compound, space group, system, functional, remark, result
C5MoSi2Ti2, P3m1, "P3m1 configuration, 25% heteroatomic pairs", HSE06, -, N(E) within ~0.4 eV of EF 0.240 states/eV per atom
Ru6Si5Ti, Cmmm, -, mBEEF, -, N(E) within ~0.4 eV of EF 0.138 states/eV per atom
Zr2Si, Pnma, -, LDA, -, N(E) within ~0.4 eV of EF 1.013 states/eV per atom
ordered Mg0.5Zn0.5Pd, Fm-3m, -, LDA, "doubtful: the k-mesh, or the interpolation on it, may be too coarse", N(E) within ~0.4 eV of EF 0.342 states/eV per atom
AlB2Sb3, P63mc, -, LDA, -, N(E) within ~0.4 eV of EF 0.155 states/eV per atom
CuS4W, P2/c, at 4 GPa, WC, -, N(E) within ~0.4 eV of EF 0.490 states/eV per atom
GaPu3, P4mm, -, rev-vdW-DF2, -, N(E) within ~0.4 eV of EF 2.483 states/eV per atom; largest single-site spin moment (m_max) 3.898 μ_B
AlIn5P3Sb3, Amm2, keeping the In5AlAs3Sb3 lattice, BEEF-vdW, -, N(E) within ~0.4 eV of EF 0.429 states/eV per atom
Ba2BiHfO6, P2_1/c, keeping the Sr2HfBiO6 lattice, r2SCAN, -, N(E) within ~0.4 eV of EF 0.190 states/eV per atom
Au4In3Sb2Sn3, R3m, "biaxially strained by +1% in the (0001) plane, cell otherwise fixed", PBEsol, -, N(E) within ~0.4 eV of EF 0.441 states/eV per atom; strain energy per atom 2.363 meV atom⁻¹; average in-plane stress (σxx + σyy)/2 (tensile > 0) 1.463 GPa
Pt3Se8Ta, C2/m, -, HSE03, -, N(E) within ~0.4 eV of EF 0.222 states/eV per atom
Al10N8AsP, C222, -, PBEsol, -, N(E) within ~0.4 eV of EF 0.111 states/eV per atom
Fe3InSn2, P6/mmm, at 12 GPa, PBEsol, -, N(E) within ~0.4 eV of EF 0.573 states/eV per atom; largest single-site spin moment (m_max) 1.706 μ_B
C2Hf3S2Zr, P-6m2, "P-6m2 configuration, 20% heteroatomic pairs", r2SCAN-L, -, N(E) within ~0.4 eV of EF 0.215 states/eV per atom
Cl6CsFeMn, P-31m, -, SOGGA, -, N(E) within ~0.4 eV of EF 0.610 states/eV per atom; spin polarisation near the Fermi level -22.21 %; largest single-site spin moment (m_max) 4.112 μ_B
HfN3Ti2, C2/m, -0.5% (010) biaxial strain, r2SCAN, -, N(E) within ~0.4 eV of EF 0.382 states/eV per atom; strain energy per atom 1.127 meV atom⁻¹; average in-plane stress (σxx + σyy)/2 (tensile > 0) -3.277 GPa